DFT results

GaAl3S6 (R3) | GGA-PBEsol | calculated bandgap 1.78 eV